DFT results

Task: estimate the SevenNet-l3i5 (machine-learned potential) result for SrPbHfTiO6 (space group I-4) (remark: doubtful: the cell and its end members may not have kept one structure).
Answer: Sr2HfTiO6–Pb2HfTiO6 mixing energy (I4/m endmembers as reference) -0.546 meV atom⁻¹